According to PBEsol, FeZrPb [Ima2, orthorhombic] has a cell volume per atom of 18.5 Å3/atom. According to r2SCAN, SbNiF6 [R-3, rhombohedral] (at p = 4.5 GPa) has a ΔV/V_0 of -12.43 %.